Relaxed structures from a DFT study of HCOOH adsorbed on Ir(111) precovered with 1.9 acac per nm²

They can include metastable forms and reference structures, such as a clean host or a free molecule. Learned potentials proposed many of the starting structures, and made any amorphous part.

A slab (C16H23Ir150O8), relaxed in rev-vdW-DF2 with the first 100 atoms held:
197
Lattice="13.643 0 0 -6.8215 11.8152 0 0 0 30" pbc="T T F"
Ir 1.364 0.788 6
Ir 4.093 0.788 6
Ir 6.821 0.788 6
Ir 9.55 0.788 6
Ir 12.279 0.788 6
Ir 0 3.151 6
Ir 2.729 3.151 6
Ir 5.457 3.151 6
Ir 8.186 3.151 6
Ir 10.914 3.151 6
Ir -1.364 5.514 6
Ir 1.364 5.514 6
Ir 4.093 5.514 6
Ir 6.822 5.514 6
Ir 9.55 5.514 6
Ir -2.729 7.877 6
Ir 0 7.877 6
Ir 2.729 7.877 6
Ir 5.457 7.877 6
Ir 8.186 7.877 6
Ir -4.093 10.24 6
Ir -1.364 10.24 6
Ir 1.364 10.24 6
Ir 4.093 10.24 6
Ir 6.822 10.24 6
Ir 0 0 8.228
Ir 2.729 0 8.228
Ir 5.457 0 8.228
Ir 8.186 0 8.228
Ir 10.914 0 8.228
Ir -1.364 2.363 8.228
Ir 1.364 2.363 8.228
Ir 4.093 2.363 8.228
Ir 6.822 2.363 8.228
Ir 9.55 2.363 8.228
Ir -2.729 4.726 8.228
Ir 0 4.726 8.228
Ir 2.729 4.726 8.228
Ir 5.457 4.726 8.228
Ir 8.186 4.726 8.228
Ir -4.093 7.089 8.228
Ir -1.364 7.089 8.228
Ir 1.364 7.089 8.228
Ir 4.093 7.089 8.228
Ir 6.821 7.089 8.228
Ir -5.457 9.452 8.228
Ir -2.729 9.452 8.228
Ir 0 9.452 8.228
Ir 2.729 9.452 8.228
Ir 5.457 9.452 8.228
Ir 0 1.575 10.456
Ir 2.729 1.575 10.456
Ir 5.457 1.575 10.456
Ir 8.186 1.575 10.456
Ir 10.914 1.575 10.456
Ir -1.364 3.938 10.456
Ir 1.364 3.938 10.456
Ir 4.093 3.938 10.456
Ir 6.822 3.938 10.456
Ir 9.55 3.938 10.456
Ir -2.729 6.301 10.456
Ir 0 6.301 10.456
Ir 2.729 6.301 10.456
Ir 5.457 6.301 10.456
Ir 8.186 6.301 10.456
Ir -4.093 8.665 10.456
Ir -1.364 8.665 10.456
Ir 1.364 8.665 10.456
Ir 4.093 8.665 10.456
Ir 6.821 8.665 10.456
Ir -5.457 11.027 10.456
Ir -2.729 11.027 10.456
Ir 0 11.027 10.456
Ir 2.729 11.027 10.456
Ir 5.457 11.027 10.456
Ir 1.364 0.788 12.684
Ir 4.093 0.788 12.684
Ir 6.821 0.788 12.684
Ir 9.55 0.788 12.684
Ir 12.279 0.788 12.684
Ir 0 3.151 12.684
Ir 2.729 3.151 12.684
Ir 5.457 3.151 12.684
Ir 8.186 3.151 12.684
Ir 10.914 3.151 12.684
Ir -1.364 5.514 12.684
Ir 1.364 5.514 12.684
Ir 4.093 5.514 12.684
Ir 6.822 5.514 12.684
Ir 9.55 5.514 12.684
Ir -2.729 7.877 12.684
Ir 0 7.877 12.684
Ir 2.729 7.877 12.684
Ir 5.457 7.877 12.684
Ir 8.186 7.877 12.684
Ir -4.093 10.24 12.684
Ir -1.364 10.24 12.684
Ir 1.364 10.24 12.684
Ir 4.093 10.24 12.684
Ir 6.822 10.24 12.684
Ir 2.72 0 14.916
Ir -1.362 2.363 14.888
Ir 1.38 2.36 14.914
Ir 4.097 2.353 14.916
Ir 6.822 2.358 14.899
Ir 9.539 2.357 14.894
Ir 0.007 4.729 14.882
Ir 2.74 4.736 14.89
Ir 5.475 4.734 14.935
Ir 8.174 4.727 14.936
Ir 10.913 4.727 14.891
Ir -1.361 7.093 14.881
Ir 1.377 7.103 14.912
Ir 4.091 7.101 14.907
Ir 6.812 7.085 14.947
Ir 9.534 7.088 14.914
Ir -2.738 9.444 14.89
Ir 2.728 9.448 14.922
Ir 5.459 9.44 14.936
Ir 8.177 9.435 14.9
Ir 0.01 9.459 14.945
Ir -6.806 11.799 14.927
Ir -1.359 11.813 14.9
Ir 1.352 11.811 14.915
Ir 4.099 11.811 14.879
Ir 4.075 3.92 17.044
Ir -2.716 11.021 17.037
Ir -0.026 1.599 17.075
Ir 2.715 1.591 17.138
Ir 5.45 1.557 17.139
Ir 10.927 1.581 17.077
Ir -1.349 3.946 17.079
Ir 6.849 3.941 17.107
Ir 9.611 3.937 17.055
Ir 1.355 3.955 17.069
Ir -2.696 6.303 17.073
Ir -0.004 6.283 17.071
Ir 5.443 6.277 17.103
Ir 8.231 6.295 17.122
Ir -1.394 8.639 17.062
Ir 1.335 8.636 17.127
Ir 0.014 11.022 17.129
Ir -5.453 11.058 17.107
Ir 2.761 11.078 17.065
Ir 5.445 11.057 17.077
Ir 8.201 1.591 17.186
Ir 2.744 6.281 17.186
Ir -4.08 8.693 17.186
Ir 4.073 8.712 17.161
Ir 6.82 8.661 17.154
O 7.264 3.561 19.044
C 7.45 2.2 19.124
O 4.932 6.136 19.058
C 3.64 6.627 19.125
C -4.787 9.248 19.127
O -4.976 10.636 19.064
C 6.024 1.556 19.186
O 8.035 6.292 19.2
C 3.76 8.184 19.203
C 7.433 8.605 19.205
O 1.448 8.796 19.222
O -0.246 11.042 19.226
O 2.762 1.93 19.448
H 5.367 2.239 19.747
C 6.037 0.226 19.781
C 7.505 7.265 19.798
H 4.658 8.436 19.788
C 2.584 8.83 19.771
H 6.79 9.27 19.807
H -2.842 9.403 20.035
H -5.307 11.684 20.006
H 9.366 2.374 20.094
H 2.882 4.855 20.076
C 2.87 5.942 20.244
C -3.803 8.909 20.235
H 8.604 0.773 20.296
C 8.411 1.854 20.252
H 1.825 6.281 20.284
H -3.619 7.827 20.293
C 2.03 1.717 20.422
O 1.335 0.649 20.689
H 4.336 0.082 21.034
H 3.391 10.377 20.978
C 5.432 0.005 21.133
C 2.683 9.538 21.088
H 7.984 2.192 21.215
H 1.927 2.494 21.204
H 3.361 6.152 21.214
C 7.063 7.026 21.209
H -4.19 9.265 21.21
H 6.009 7.322 21.311
H 1.704 9.921 21.397
H 7.174 5.966 21.465
H -1.138 10.823 21.517
H 5.75 0.788 21.837
H 7.652 7.654 21.897
H 3.096 8.868 21.859

A slab (C16H23Ir150O8), relaxed in rev-vdW-DF2 with the first 100 atoms held:
197
Lattice="13.643 0 0 -6.8215 11.8152 0 0 0 30" pbc="T T F"
Ir 1.364 0.788 6
Ir 4.093 0.788 6
Ir 6.821 0.788 6
Ir 9.55 0.788 6
Ir 12.279 0.788 6
Ir 0 3.151 6
Ir 2.729 3.151 6
Ir 5.457 3.151 6
Ir 8.186 3.151 6
Ir 10.914 3.151 6
Ir -1.364 5.514 6
Ir 1.364 5.514 6
Ir 4.093 5.514 6
Ir 6.822 5.514 6
Ir 9.55 5.514 6
Ir -2.729 7.877 6
Ir 0 7.877 6
Ir 2.729 7.877 6
Ir 5.457 7.877 6
Ir 8.186 7.877 6
Ir -4.093 10.24 6
Ir -1.364 10.24 6
Ir 1.364 10.24 6
Ir 4.093 10.24 6
Ir 6.822 10.24 6
Ir 0 0 8.228
Ir 2.729 0 8.228
Ir 5.457 0 8.228
Ir 8.186 0 8.228
Ir 10.914 0 8.228
Ir -1.364 2.363 8.228
Ir 1.364 2.363 8.228
Ir 4.093 2.363 8.228
Ir 6.822 2.363 8.228
Ir 9.55 2.363 8.228
Ir -2.729 4.726 8.228
Ir 0 4.726 8.228
Ir 2.729 4.726 8.228
Ir 5.457 4.726 8.228
Ir 8.186 4.726 8.228
Ir -4.093 7.089 8.228
Ir -1.364 7.089 8.228
Ir 1.364 7.089 8.228
Ir 4.093 7.089 8.228
Ir 6.821 7.089 8.228
Ir -5.457 9.452 8.228
Ir -2.729 9.452 8.228
Ir 0 9.452 8.228
Ir 2.729 9.452 8.228
Ir 5.457 9.452 8.228
Ir 0 1.575 10.456
Ir 2.729 1.575 10.456
Ir 5.457 1.575 10.456
Ir 8.186 1.575 10.456
Ir 10.914 1.575 10.456
Ir -1.364 3.938 10.456
Ir 1.364 3.938 10.456
Ir 4.093 3.938 10.456
Ir 6.822 3.938 10.456
Ir 9.55 3.938 10.456
Ir -2.729 6.301 10.456
Ir 0 6.301 10.456
Ir 2.729 6.301 10.456
Ir 5.457 6.301 10.456
Ir 8.186 6.301 10.456
Ir -4.093 8.665 10.456
Ir -1.364 8.665 10.456
Ir 1.364 8.665 10.456
Ir 4.093 8.665 10.456
Ir 6.821 8.665 10.456
Ir -5.457 11.027 10.456
Ir -2.729 11.027 10.456
Ir 0 11.027 10.456
Ir 2.729 11.027 10.456
Ir 5.457 11.027 10.456
Ir 1.364 0.788 12.684
Ir 4.093 0.788 12.684
Ir 6.821 0.788 12.684
Ir 9.55 0.788 12.684
Ir 12.279 0.788 12.684
Ir 0 3.151 12.684
Ir 2.729 3.151 12.684
Ir 5.457 3.151 12.684
Ir 8.186 3.151 12.684
Ir 10.914 3.151 12.684
Ir -1.364 5.514 12.684
Ir 1.364 5.514 12.684
Ir 4.093 5.514 12.684
Ir 6.822 5.514 12.684
Ir 9.55 5.514 12.684
Ir -2.729 7.877 12.684
Ir 0 7.877 12.684
Ir 2.729 7.877 12.684
Ir 5.457 7.877 12.684
Ir 8.186 7.877 12.684
Ir -4.093 10.24 12.684
Ir -1.364 10.24 12.684
Ir 1.364 10.24 12.684
Ir 4.093 10.24 12.684
Ir 6.822 10.24 12.684
Ir -1.361 2.364 14.884
Ir 1.382 2.358 14.923
Ir 4.094 2.351 14.923
Ir 6.821 2.358 14.898
Ir 9.539 2.357 14.894
Ir -2.729 4.726 14.892
Ir 0.008 4.728 14.882
Ir 2.74 4.735 14.891
Ir 5.474 4.733 14.937
Ir 8.174 4.726 14.936
Ir -1.36 7.092 14.88
Ir 1.378 7.102 14.911
Ir 4.091 7.1 14.906
Ir 6.812 7.083 14.947
Ir 9.534 7.087 14.913
Ir -2.738 9.445 14.887
Ir 2.729 9.448 14.921
Ir 5.46 9.441 14.935
Ir 8.178 9.437 14.905
Ir 0.01 9.459 14.944
Ir -6.802 11.796 14.921
Ir -4.107 11.813 14.924
Ir -1.36 11.813 14.9
Ir 1.352 11.811 14.913
Ir 4.1 11.811 14.878
Ir 4.078 3.924 17.049
Ir -2.713 11.016 17.037
Ir -0.036 1.595 17.071
Ir 5.458 1.556 17.133
Ir 10.926 1.581 17.075
Ir -1.353 3.947 17.078
Ir 6.851 3.941 17.107
Ir 9.61 3.937 17.055
Ir 1.357 3.962 17.076
Ir -2.697 6.304 17.072
Ir -0.004 6.284 17.07
Ir 5.443 6.277 17.105
Ir 8.23 6.296 17.122
Ir -1.393 8.639 17.061
Ir 1.336 8.637 17.126
Ir 0.017 11.021 17.126
Ir -5.454 11.052 17.133
Ir 2.762 11.077 17.063
Ir 5.447 11.058 17.075
Ir 2.716 1.597 17.161
Ir 8.204 1.591 17.184
Ir 2.743 6.283 17.186
Ir -4.077 8.692 17.182
Ir 4.074 8.712 17.159
Ir 6.819 8.659 17.152
O 7.271 3.559 19.043
C 7.458 2.198 19.122
H 0.655 2.438 19.109
O 4.927 6.135 19.06
C 3.637 6.631 19.125
C -4.798 9.274 19.129
O -4.991 10.639 19.075
C 6.033 1.554 19.181
O 8.043 6.297 19.199
C 3.763 8.187 19.201
C 7.424 8.606 19.198
O 1.451 8.801 19.221
O -0.239 11.041 19.222
O 2.89 1.502 19.341
H 5.379 2.238 19.745
C 6.04 0.224 19.775
C 7.514 7.271 19.797
H 4.662 8.437 19.785
C 2.588 8.839 19.767
H 6.779 9.27 19.797
H -2.843 9.407 20.019
O 0.881 2.288 20.102
H 9.373 2.373 20.095
H 2.872 4.869 20.093
C 2.068 1.769 20.228
C 8.418 1.851 20.25
C 2.864 5.957 20.249
C -3.804 8.917 20.224
H 8.611 0.77 20.293
H 1.819 6.296 20.285
H -3.628 7.833 20.278
H 3.408 10.386 20.968
H -2.5 11.8 20.969
C 2.691 9.555 21.08
C -1.406 11.808 21.116
H 7.988 2.186 21.213
H 3.354 6.174 21.219
C 7.085 7.036 21.212
H -4.183 9.275 21.201
H 2.335 1.574 21.281
H 6.002 7.216 21.285
H 1.714 9.95 21.383
H 7.3 6.002 21.506
H -1.1 10.838 21.528
H 5.654 0.81 21.812
H 7.589 7.747 21.887
H 3.093 8.884 21.856

A slab (C16H23Ir150O8), relaxed in rev-vdW-DF2 with the first 100 atoms held:
197
Lattice="13.643 0 0 -6.8215 11.8152 0 0 0 30" pbc="T T F"
Ir 1.364 0.788 6
Ir 4.093 0.788 6
Ir 6.821 0.788 6
Ir 9.55 0.788 6
Ir 12.279 0.788 6
Ir 0 3.151 6
Ir 2.729 3.151 6
Ir 5.457 3.151 6
Ir 8.186 3.151 6
Ir 10.914 3.151 6
Ir -1.364 5.514 6
Ir 1.364 5.514 6
Ir 4.093 5.514 6
Ir 6.822 5.514 6
Ir 9.55 5.514 6
Ir -2.729 7.877 6
Ir 0 7.877 6
Ir 2.729 7.877 6
Ir 5.457 7.877 6
Ir 8.186 7.877 6
Ir -4.093 10.24 6
Ir -1.364 10.24 6
Ir 1.364 10.24 6
Ir 4.093 10.24 6
Ir 6.822 10.24 6
Ir 0 0 8.228
Ir 2.729 0 8.228
Ir 5.457 0 8.228
Ir 8.186 0 8.228
Ir 10.914 0 8.228
Ir -1.364 2.363 8.228
Ir 1.364 2.363 8.228
Ir 4.093 2.363 8.228
Ir 6.822 2.363 8.228
Ir 9.55 2.363 8.228
Ir -2.729 4.726 8.228
Ir 0 4.726 8.228
Ir 2.729 4.726 8.228
Ir 5.457 4.726 8.228
Ir 8.186 4.726 8.228
Ir -4.093 7.089 8.228
Ir -1.364 7.089 8.228
Ir 1.364 7.089 8.228
Ir 4.093 7.089 8.228
Ir 6.821 7.089 8.228
Ir -5.457 9.452 8.228
Ir -2.729 9.452 8.228
Ir 0 9.452 8.228
Ir 2.729 9.452 8.228
Ir 5.457 9.452 8.228
Ir 0 1.575 10.456
Ir 2.729 1.575 10.456
Ir 5.457 1.575 10.456
Ir 8.186 1.575 10.456
Ir 10.914 1.575 10.456
Ir -1.364 3.938 10.456
Ir 1.364 3.938 10.456
Ir 4.093 3.938 10.456
Ir 6.822 3.938 10.456
Ir 9.55 3.938 10.456
Ir -2.729 6.301 10.456
Ir 0 6.301 10.456
Ir 2.729 6.301 10.456
Ir 5.457 6.301 10.456
Ir 8.186 6.301 10.456
Ir -4.093 8.665 10.456
Ir -1.364 8.665 10.456
Ir 1.364 8.665 10.456
Ir 4.093 8.665 10.456
Ir 6.821 8.665 10.456
Ir -5.457 11.027 10.456
Ir -2.729 11.027 10.456
Ir 0 11.027 10.456
Ir 2.729 11.027 10.456
Ir 5.457 11.027 10.456
Ir 1.364 0.788 12.684
Ir 4.093 0.788 12.684
Ir 6.821 0.788 12.684
Ir 9.55 0.788 12.684
Ir 12.279 0.788 12.684
Ir 0 3.151 12.684
Ir 2.729 3.151 12.684
Ir 5.457 3.151 12.684
Ir 8.186 3.151 12.684
Ir 10.914 3.151 12.684
Ir -1.364 5.514 12.684
Ir 1.364 5.514 12.684
Ir 4.093 5.514 12.684
Ir 6.822 5.514 12.684
Ir 9.55 5.514 12.684
Ir -2.729 7.877 12.684
Ir 0 7.877 12.684
Ir 2.729 7.877 12.684
Ir 5.457 7.877 12.684
Ir 8.186 7.877 12.684
Ir -4.093 10.24 12.684
Ir -1.364 10.24 12.684
Ir 1.364 10.24 12.684
Ir 4.093 10.24 12.684
Ir 6.822 10.24 12.684
Ir 5.444 -0.001 14.908
Ir 10.92 0.008 14.915
Ir 13.63 0.01 14.913
Ir 1.359 2.349 14.924
Ir -1.356 2.361 14.91
Ir 4.089 2.352 14.905
Ir 6.813 2.354 14.893
Ir 9.561 2.359 14.905
Ir -2.719 4.726 14.875
Ir 0.012 4.738 14.888
Ir 2.749 4.72 14.922
Ir 5.447 4.711 14.902
Ir 8.186 4.72 14.885
Ir -4.089 7.091 14.885
Ir -1.348 7.1 14.914
Ir 1.361 7.1 14.906
Ir 4.089 7.075 14.922
Ir 6.817 7.09 14.89
Ir 8.164 9.445 14.917
Ir -2.721 9.464 14.939
Ir -0.004 9.45 14.91
Ir -4.094 11.812 14.907
Ir 1.386 11.807 14.915
Ir 2.738 9.466 14.956
Ir 5.453 9.451 14.952
Ir 1.346 3.925 17.041
Ir 0.009 1.571 17.133
Ir 2.721 1.563 17.138
Ir 8.177 1.6 17.069
Ir -1.366 3.987 17.061
Ir 4.131 3.96 17.112
Ir 6.863 3.961 17.053
Ir 9.56 3.955 17.069
Ir -2.725 6.287 17.073
Ir 2.711 6.251 17.07
Ir 5.502 6.317 17.142
Ir 8.229 6.282 17.061
Ir -4.114 8.644 17.057
Ir -1.398 8.637 17.125
Ir 4.07 8.634 17.096
Ir 1.328 8.704 17.125
Ir -5.486 11.014 17.061
Ir -2.724 11.024 17.13
Ir 2.706 11.034 17.149
Ir -0.001 11.081 17.056
Ir 5.47 1.596 17.188
Ir 10.915 1.634 17.151
Ir 0.033 6.286 17.228
Ir 6.853 8.667 17.155
Ir 5.43 11.049 17.202
C 4.722 2.207 19.129
O 4.558 3.573 19.054
O 2.301 6.261 19.073
C 0.977 6.721 19.142
C 5.575 7.193 19.066
O 6.593 8.062 19.12
O 3.252 10.925 19.095
C 11.213 1.178 19.197
C 3.294 1.581 19.189
O -0.118 1.814 19.245
O 4.313 7.978 19.197
C 1.061 8.27 19.19
O -1.266 8.83 19.222
O -3.002 11.057 19.222
C 4.53 11.436 19.161
H 3.551 7.312 19.316
H 2.637 2.269 19.743
H 1.958 8.59 19.746
C -0.121 8.918 19.746
C 3.253 0.239 19.757
H 10.299 1.421 19.762
C 12.375 1.844 19.774
H 5.582 6.426 19.865
H 6.64 2.346 20.102
H 0.301 4.943 20.138
H 5.381 9.747 20.218
H 5.852 0.755 20.289
C 5.676 1.839 20.253
C 0.252 6.031 20.285
H -0.804 6.335 20.334
C 5.313 10.834 20.314
H 6.334 11.24 20.349
H 0.732 10.51 20.844
H 11.569 3.427 20.93
H 1.534 0.41 20.99
C 0.002 9.7 21.016
C 2.556 0.007 21.062
C -1.404 2.563 21.08
H 5.252 2.175 21.219
H 0.751 6.278 21.242
H -0.967 10.117 21.315
H -4.296 10.754 21.308
H 4.795 11.075 21.263
H -0.431 2.919 21.44
H 11.762 1.914 21.83
H 0.417 9.068 21.817
H 3.064 0.57 21.862

A slab (C16H23Ir150O8), relaxed in rev-vdW-DF2 with the first 100 atoms held:
197
Lattice="13.643 0 0 -6.8215 11.8152 0 0 0 30" pbc="T T F"
Ir 1.364 0.788 6
Ir 4.093 0.788 6
Ir 6.821 0.788 6
Ir 9.55 0.788 6
Ir 12.279 0.788 6
Ir 0 3.151 6
Ir 2.729 3.151 6
Ir 5.457 3.151 6
Ir 8.186 3.151 6
Ir 10.914 3.151 6
Ir -1.364 5.514 6
Ir 1.364 5.514 6
Ir 4.093 5.514 6
Ir 6.822 5.514 6
Ir 9.55 5.514 6
Ir -2.729 7.877 6
Ir 0 7.877 6
Ir 2.729 7.877 6
Ir 5.457 7.877 6
Ir 8.186 7.877 6
Ir -4.093 10.24 6
Ir -1.364 10.24 6
Ir 1.364 10.24 6
Ir 4.093 10.24 6
Ir 6.822 10.24 6
Ir 0 0 8.228
Ir 2.729 0 8.228
Ir 5.457 0 8.228
Ir 8.186 0 8.228
Ir 10.914 0 8.228
Ir -1.364 2.363 8.228
Ir 1.364 2.363 8.228
Ir 4.093 2.363 8.228
Ir 6.822 2.363 8.228
Ir 9.55 2.363 8.228
Ir -2.729 4.726 8.228
Ir 0 4.726 8.228
Ir 2.729 4.726 8.228
Ir 5.457 4.726 8.228
Ir 8.186 4.726 8.228
Ir -4.093 7.089 8.228
Ir -1.364 7.089 8.228
Ir 1.364 7.089 8.228
Ir 4.093 7.089 8.228
Ir 6.821 7.089 8.228
Ir -5.457 9.452 8.228
Ir -2.729 9.452 8.228
Ir 0 9.452 8.228
Ir 2.729 9.452 8.228
Ir 5.457 9.452 8.228
Ir 0 1.575 10.456
Ir 2.729 1.575 10.456
Ir 5.457 1.575 10.456
Ir 8.186 1.575 10.456
Ir 10.914 1.575 10.456
Ir -1.364 3.938 10.456
Ir 1.364 3.938 10.456
Ir 4.093 3.938 10.456
Ir 6.822 3.938 10.456
Ir 9.55 3.938 10.456
Ir -2.729 6.301 10.456
Ir 0 6.301 10.456
Ir 2.729 6.301 10.456
Ir 5.457 6.301 10.456
Ir 8.186 6.301 10.456
Ir -4.093 8.665 10.456
Ir -1.364 8.665 10.456
Ir 1.364 8.665 10.456
Ir 4.093 8.665 10.456
Ir 6.821 8.665 10.456
Ir -5.457 11.027 10.456
Ir -2.729 11.027 10.456
Ir 0 11.027 10.456
Ir 2.729 11.027 10.456
Ir 5.457 11.027 10.456
Ir 1.364 0.788 12.684
Ir 4.093 0.788 12.684
Ir 6.821 0.788 12.684
Ir 9.55 0.788 12.684
Ir 12.279 0.788 12.684
Ir 0 3.151 12.684
Ir 2.729 3.151 12.684
Ir 5.457 3.151 12.684
Ir 8.186 3.151 12.684
Ir 10.914 3.151 12.684
Ir -1.364 5.514 12.684
Ir 1.364 5.514 12.684
Ir 4.093 5.514 12.684
Ir 6.822 5.514 12.684
Ir 9.55 5.514 12.684
Ir -2.729 7.877 12.684
Ir 0 7.877 12.684
Ir 2.729 7.877 12.684
Ir 5.457 7.877 12.684
Ir 8.186 7.877 12.684
Ir -4.093 10.24 12.684
Ir -1.364 10.24 12.684
Ir 1.364 10.24 12.684
Ir 4.093 10.24 12.684
Ir 6.822 10.24 12.684
Ir 1.362 2.361 14.887
Ir 4.105 2.364 14.881
Ir 6.833 2.375 14.889
Ir 9.567 2.371 14.939
Ir 12.267 2.362 14.938
Ir -0.017 4.724 14.913
Ir 2.732 4.728 14.881
Ir 5.47 4.74 14.912
Ir 8.184 4.737 14.907
Ir 10.903 4.719 14.947
Ir -1.375 7.075 14.902
Ir 1.355 7.082 14.888
Ir 4.102 7.097 14.946
Ir 6.82 7.086 14.92
Ir 9.552 7.078 14.931
Ir -5.449 9.447 14.877
Ir -2.716 9.445 14.948
Ir -0.018 9.439 14.901
Ir 5.446 9.45 14.915
Ir 2.736 9.451 14.899
Ir -4.079 11.807 14.924
Ir -1.365 11.812 14.911
Ir 1.374 11.811 14.894
Ir 4.093 11.809 14.902
Ir 6.812 11.811 14.89
Ir 1.369 8.666 17.036
Ir 8.161 1.542 17.05
Ir 0.056 1.575 17.055
Ir 2.739 1.608 17.077
Ir 5.464 1.594 17.072
Ir 10.941 1.577 17.109
Ir -1.321 3.933 17.122
Ir 1.397 3.941 17.072
Ir 4.089 3.92 17.071
Ir 9.534 3.912 17.106
Ir 2.702 6.277 17.06
Ir 5.425 6.274 17.127
Ir -4.118 8.676 17.073
Ir -1.334 8.688 17.126
Ir 4.105 8.659 17.131
Ir 6.849 8.714 17.067
Ir -5.469 11.024 17.078
Ir 0.01 11.04 17.058
Ir 2.702 11.013 17.145
Ir 6.839 3.918 17.187
Ir -2.731 6.299 17.15
Ir 0.015 6.327 17.179
Ir 8.165 6.347 17.16
Ir 5.471 11.043 17.195
Ir -2.737 11.052 17.166
O 11.35 1.196 19.047
H 2.274 0.37 19.108
O 9.023 3.78 19.062
C 7.732 4.272 19.127
C -0.704 6.911 19.126
O -0.893 8.275 19.072
C 4.706 11.647 19.129
O -1.515 3.937 19.198
C 7.851 5.829 19.203
C -2.127 6.247 19.196
O 5.538 6.438 19.221
O 3.819 8.683 19.233
C 3.28 11.016 19.19
O -2.488 10.94 19.331
C -2.045 4.912 19.795
H 8.749 6.081 19.787
C 6.674 6.475 19.769
H -2.77 6.914 19.795
C 3.255 9.68 19.768
H 2.631 11.705 19.753
H 1.255 7.026 20.009
H 13.42 0.013 20.147
O 2.492 0.233 20.104
H 6.963 2.506 20.09
C 6.959 3.594 20.249
C 0.29 6.545 20.218
C -3.214 11.383 20.229
H 5.916 3.938 20.287
H 0.456 5.46 20.27
H 5.849 10.215 20.302
C 5.648 11.295 20.27
H 1.466 9.555 20.889
H 7.467 8.036 20.965
C 6.771 7.188 21.084
C 2.551 9.452 21.07
H 7.451 3.806 21.218
C -2.473 4.677 21.21
H -0.081 6.909 21.196
H 5.194 11.612 21.229
H 10.113 4.959 21.319
H -2.923 11.223 21.28
H 5.789 7.562 21.396
H 11.297 3.62 21.473
H 2.753 8.446 21.457
H 2.833 10.22 21.806
H -1.887 5.317 21.89
H 7.196 6.526 21.855
